DFT results

1. PtRhIn4 [Pmmn], (2,2) superlattice: r2SCAN meta-GGA average bond length from Pt to its 8 closest atoms 2.779 Å